First-principles data

formula  symmetry  theory  surface energy γ [J/m²]
(1̄11)-oriented Na₂CaMo₆Se₈ surface  No. 1  r²SCAN  0.43
(011)-oriented Ti₂Cu₂GeSi surface  No. 31  r²SCAN  1.98